DFT (r2SCAN) gives La2Ir3AgAs4 (P-4m2) an electrons per atom (filled shells, Ag 4d) of 9.7, a band centre from the Fermi level (filled shells, Ag 4d) of -5.53 eV, an electrons per atom (filled shells, As 4s) of 1.6, a band centre from the Fermi level (filled shells, As 4s) of -12.00 eV, an electrons per atom (filled shells, As 4p) of 3.5 and a band centre from the Fermi level (filled shells, As 4p) of -4.41 eV.
r2SCAN+U predicts that Sr3Mn2TiO9 (P-3m1) has an electrons per atom (filled shells, Mn 3d) of 4.8, a band centre from the valence band top (filled shells, Mn 3d) of -4.22 eV, an electrons per atom (filled shells, Ti 3d) of 2.0, a band centre from the valence band top (filled shells, Ti 3d) of -3.54 eV, an electrons per atom (filled shells, O 2p) of 5.1 and a band centre from the valence band top (filled shells, O 2p) of -2.44 eV.